{"formula": "α-cristobalite SiO2(101) with 2.4 OSiMe3 and 2.4 OH per nm²", "case": "etch step (*O)Si(CH3)3 + HBr(g) → (*O)SiBr(CH3)2 + CH4(g) (HBr replacing CH3), 1.63 nm² cell", "xc": "HSE06-D3(BJ)//r2SCAN+rVV10", "remark": "not checked against measurements", "E_ads before reaction (negative = bound) [eV]": -0.37, "reaction energy from the separated reactants to the separated products [eV]": -1.14, "reaction energy ΔE = E(separated products) − E(separated reactants), best site found [eV]": -1.28, "reaction energy from the separated reactants to the adsorbed products, before desorption [eV]": -1.33, "product desorption energy [eV]": 0.20}
{"formula": "bare anatase TiO2(101)", "case": "etch step COF2(g) → COF (on 1 O and 1 Ti) + F (on 1 Ti) (COF2 breaking its C-F bond), 1.16 nm² cell", "xc": "HSE06-D3(BJ)//r2SCAN+rVV10", "remark": "not checked against measurements", "adsorption energy E_ads before reaction (negative = exothermic) [eV]": -0.57, "product energy relative to the separated reactants [eV]": -1.49}
{"formula": "Si(100)-(2×1) slab fully H-capped at the dimers, one H per dimer atom", "case": "etch step (*Si)2(*SiH)SiH + NH3(g) → (*Si)(*SiH)SiH(NH2) + *SiH (NH3 breaking the Si-Si back bond), 1.18 nm² surface cell", "xc": "ωB97M-V//r2SCAN+rVV10 with a CCSD(T) cluster correction", "remark": "not checked against measurements", "E_ads before reaction (negative = bound) [eV]": -0.28, "reaction energy relative to the separated reactants [eV]": 0.32}
{"formula": "amorphous InGaZnO4 with 6.9 OH per nm²", "case": "reaction O-TaCl4* + H2O → O-TaCl3(OH)* + HCl (co-reactant's ligand exchange; following O-H* + TaCl5 → O-TaCl4* + HCl; the grafted Ta is bonded to one O and one OH of the surface), 1.16 nm² cell", "xc": "r2SCAN+rVV10", "remark": "not checked against measurements; one patch of a glass that a learned potential made; other bonds change too", "E_ads before reaction (negative = bound) [eV]": -1.21}